Simulation summary

With HSE12s, we obtain for Na2ScCoO4 [P2/m, no. 10] a computed minimum direct band gap of 4.660 eV and a harmonic average of the effective mass of holes over crystal directions of 1.301 m₀.
With rev-vdW-DF2, we obtain for Sb4S3 [R-3m, no. 166] (-1.5% biaxial strain in the (0001) plane) a V/N of 25.9 Å³/atom.
Calculations on TaVW6S12Se4 [Imm2, no. 44] with rVV10 yield a calculated density of 7.264 g/cm^3, a mean NN distance of 2.469 Å, an a-axis length of 3.264 Å, a unit cell dimension b of 50.47 Å, a lattice constant c of 5.650 Å and a mean distance between the vanadium site and the 6 closest atoms of 2.517 Å.
Calculations on MgAg2SiTe4 [I-42m, no. 121] (-1.5% uniaxial strain along [110]) with HSE yield a V/N of 31.2 Å³/atom.
With SevenNet-0 (machine-learned potential), we obtain for NiCu3Al [I4mm, no. 107] a V/N of 12.2 Å³/atom.
With r2SCAN+rVV10, we obtain for TiSn3S4Se4 [Pm, no. 6] an a-axis length of 6.451 Å, a unit cell dimension b of 3.682 Å, a lattice constant c of 12.18 Å, a calculated density of 4.868 g/cm^3, a mean NN distance of 2.572 Å and a conventional unit cell angle β of 90.36 deg.
With GGA-PBEsol, we obtain for InPbI3 [Cmcm, no. 63] a computed VBM–CBM gap of 1.64 eV.
With HSE, we obtain for KAuCdS2 [P2/c] a V/N of 27.1 Å³/atom.